We ran rev-vdW-DF2 on CH2CH* + O* -> C2H2* + OH* on Rh (211) and found that its d_TS(C-H), breaking bond is 1.36 Å, its H···O distance in the TS geometry (bond making) is 1.28 Å, its transition-state imaginary-mode wavenumber with immobile slab atoms, sign dropped is 1551 cm⁻¹, its transition-state net Bader charge of the adsorbate is -0.82 e and its zero-point energy correction to the forward activation energy is -0.17 eV. We ran rev-vdW-DF2 on the dissociation of adsorbed CH3NHC into adsorbed CH2NHC and H on Ni(111) and found that its d_TS(C-H), breaking bond is 1.62 Å, its transition-state imaginary-mode wavenumber with immobile slab atoms, sign dropped is 870 cm⁻¹, its transition-state net Bader charge of the adsorbate is -0.37 e and its zero-point energy correction to the forward activation energy is -0.18 eV. We ran rev-vdW-DF2 on CH3C(CH2)CH3* dissociation to CH3C(CH2)CH2* + H* on the NiAl(110) surface exposing both Al and Ni and found that its d_TS(C-H), breaking bond is 1.93 Å, its transition-state imaginary-mode wavenumber with immobile slab atoms, sign dropped is 131 cm⁻¹, its transition-state net Bader charge of the adsorbate is -0.58 e and its zero-point energy correction to the forward activation energy is -0.18 eV. When the reaction C2H5* → CH3CH* + H* on Si-terminated ZrSi2(021) (axes c < a < b) is calculated with rev-vdW-DF2, the d_TS(C-H), breaking bond is 1.80 Å, the transition-state imaginary-mode wavenumber with immobile slab atoms, sign dropped is 859 cm⁻¹, the transition-state net Bader charge of the adsorbate is -1.16 e and the zero-point energy correction to the forward activation energy is -0.17 eV. We ran rev-vdW-DF2 on the reaction cyclo[CH2CH2CH2CH2CH]* → cyclo[CH2CH2CH2CHCH]* + H* on Al-terminated RuAl(100) and found that its d_TS(C-H), breaking bond is 1.95 Å, its transition-state imaginary-mode wavenumber with immobile slab atoms, sign dropped is 326 cm⁻¹, its transition-state net Bader charge of the adsorbate is -0.89 e and its zero-point energy correction to the forward activation energy is -0.13 eV. When the dissociation of adsorbed C2H5 into adsorbed C2H4 and H on Ru(10-11) is calculated with rev-vdW-DF2, the d_TS(C-H), breaking bond is 1.52 Å, the transition-state imaginary-mode wavenumber with immobile slab atoms, sign dropped is 904 cm⁻¹, the transition-state net Bader charge of the adsorbate is -0.28 e and the zero-point energy correction to the forward activation energy is -0.14 eV. We ran rev-vdW-DF2 on CH2CHCC* dissociation to CHCHCC* + H* on the CoAl(110) surface exposing both Al and Co and found that its d_TS(C-H), breaking bond is 1.65 Å, its transition-state imaginary-mode wavenumber with immobile slab atoms, sign dropped is 672 cm⁻¹, its transition-state net Bader charge of the adsorbate is -1.58 e and its zero-point energy correction to the forward activation energy is -0.10 eV. When the reaction Mo(C2H5)Br3* → Mo(C2H4)Br3* + H* on Mo(110) is calculated with rev-vdW-DF2, the d_TS(C-H), breaking bond is 1.51 Å, the transition-state imaginary-mode wavenumber with immobile slab atoms, sign dropped is 1003 cm⁻¹, the transition-state net Bader charge of the adsorbate is -1.72 e and the zero-point energy correction to the forward activation energy is -0.17 eV. We ran rev-vdW-DF2 on dissociation of adsorbed CH2NCH into CHNCH* and H* on Si-terminated t-MoSi2(112) (tetragonal) (remark: the surface itself rearranges; the barrier may be too low, as DFT didn't follow the whole path) and found that its d_TS(C-H), breaking bond is 1.72 Å, its transition-state imaginary-mode wavenumber with immobile slab atoms, sign dropped is 434 cm⁻¹, its transition-state net Bader charge of the adsorbate is -2.31 e and its zero-point energy correction to the forward activation energy is -0.18 eV. When the dissociation of adsorbed CH3C(O)CHCHCHCH into adsorbed CH3C(O)CHCCHCH and H on Ir(111) is calculated with rev-vdW-DF2, the d_TS(C-H), breaking bond is 1.41 Å, the transition-state imaginary-mode wavenumber with immobile slab atoms, sign dropped is 658 cm⁻¹, the transition-state net Bader charge of the adsorbate is -0.51 e and the zero-point energy correction to the forward activation energy is -0.14 eV. When the reaction CH3CH2CH2* → CH3CHCH2* + H* on Si-terminated IrSi(011) (axes b < a < c) is calculated with rev-vdW-DF2, the d_TS(C-H), breaking bond is 1.92 Å, the transition-state imaginary-mode wavenumber with immobile slab atoms, sign dropped is 130 cm⁻¹, the transition-state net Bader charge of the adsorbate is -0.29 e and the zero-point energy correction to the forward activation energy is -0.16 eV. When 1,3-CHD* → cyclo[CCHCH2CH2CHCH]* + H* on the Co(0001) surface (chd: 1,3-cyclohexadiene) is calculated with rev-vdW-DF2, the d_TS(C-H), breaking bond is 1.70 Å, the transition-state imaginary-mode wavenumber with immobile slab atoms, sign dropped is 837 cm⁻¹, the transition-state net Bader charge of the adsorbate is -0.56 e and the zero-point energy correction to the forward activation energy is -0.16 eV. When CH2CCHC* dissociation to CH2CCC* + H* on the NiSi(111) surface exposing both Ni and Si is calculated with rev-vdW-DF2, the d_TS(C-H), breaking bond is 1.70 Å, the transition-state imaginary-mode wavenumber with immobile slab atoms, sign dropped is 903 cm⁻¹, the transition-state net Bader charge of the adsorbate is -2.81 e and the zero-point energy correction to the forward activation energy is -0.15 eV. We ran rev-vdW-DF2 on H loss from cyclo[C(O)CH2CHCHCHCHCHCH]* to the surface, giving cyclo[C(O)CHCHCHCHCHCHCH]* + H*, on Cu(111) and found that its d_TS(C-H), breaking bond is 1.63 Å, its transition-state imaginary-mode wavenumber with immobile slab atoms, sign dropped is 788 cm⁻¹, its transition-state net Bader charge of the adsorbate is -0.87 e and its zero-point energy correction to the forward activation energy is -0.19 eV. When the elementary step CH2CH* + * → C2H2* + H* on C54-TiSi2(111) with Si termination is calculated with rev-vdW-DF2, the d_TS(C-H), breaking bond is 1.52 Å, the transition-state imaginary-mode wavenumber with immobile slab atoms, sign dropped is 705 cm⁻¹, the transition-state net Bader charge of the adsorbate is -1.87 e and the zero-point energy correction to the forward activation energy is -0.14 eV. When the reaction cyclo[CH(CH2CH3)CH2CH2CH2CH2]* → cyclo[C(CH2CH3)CH2CH2CH2CH2]* + H* on Ni-terminated δ-Ni2Si(100) (axes b < a < c) is calculated with rev-vdW-DF2, the d_TS(C-H), breaking bond is 1.68 Å, the transition-state imaginary-mode wavenumber with immobile slab atoms, sign dropped is 877 cm⁻¹, the transition-state net Bader charge of the adsorbate is -0.12 e and the zero-point energy correction to the forward activation energy is -0.14 eV.